RPA+rSE@PBEsol//r2SCAN+rVV10 predicts that atomic O adsorbed on α-quartz SiO2(0001) with 9.7 geminal silanols per nm² (surface coverage 0.70 /nm²) (remark: not checked against measurements; at best metastable, as a reacted form is lower in r2SCAN+rVV10; a bond of the surface opens) has a ΔE_ads (negative means binding) of -1.02 eV.